Within GGA-PBE, GeHf2O6 (C2) (+1.2% (100) biaxial strain) is found to have a longest distance from O to its first shell of neighbours of 1.952 Å and a strain normal to the (100) plane of 0.312 %.
Within GGA-PBE, Al2YLaO6 (I-42m) is found to have a theoretical band gap of 3.72 eV.
Within PBE0@PBE, MoW3Se4Te4 (Pmm2) (+2% axial strain along [001] at fixed cross-section) (remark: doubtful: the step to a band edge, which was taken from another method's bands, may not hold here) is found to have a theoretical band gap of 1.75 eV.
Zn7S4Se3 (R3m) was studied in r2SCAN meta-GGA, where its formation energy equals -0.91 eV/atom.